compound  space group  method  remark  ΔEf [eV/atom]  measured
yttrium gallium sulfide Y3GaS6  Cmc21  PBEsol  -  -1.82  -
intermetallic Ru4IrNiAl4  P4mm  PBEsol  -  -0.47  -
intermetallic Ru2Ni2Cu3  R3m  HSE06  doubtful: it includes the strain energy of another functional's geometry  0.24  -
cobalt monoaluminide  P3m1  PET-OMat-S (machine-learned potential)  -  -0.14  CoAl (ξ): formation enthalpy -110 kJ/mol
PtAg  Pmmn  rMS-RPBEl  doubtful: it includes the strain energy of another functional's geometry  0.01  -
CuGe4  P3121  r²SCAN  -  0.32  -
Li2SiF6  P321  r2SCAN+D3(BJ)  -  -3.41  formation enthalpy -704.4 kcal/mol (298 K)
UPtGa  P-62m  PBEsol  -  -0.54  -
barium silver vanadium sulfide BaAg2VS4  I222  HSE06  doubtful: it includes the strain energy of another functional's geometry  -1.05  -
intermetallic LaIr  P63/mmc  PBEsol  -  -0.63  -
V4In2CN  P-3m1  r²SCAN  -  -0.58  -
intermetallic Nb2MoZn  P4/mmm  HSE06  doubtful: it includes the strain energy of another functional's geometry  -0.09  -
ordered Cd0.4Hg0.2Zn0.4Se  R3m  SG4  doubtful: it includes the strain energy of another functional's geometry  -0.47  -
intermetallic Ni6Au2SnPb11  Pm  r²SCAN  -  0.04  -
teepleite (Na2H4BO4Cl)  -  r²SCAN  -  -1.72  -
ordered Hg0.6Zn0.4Se0.2Te0.8  Imm2  PBEsol  -  -0.26  -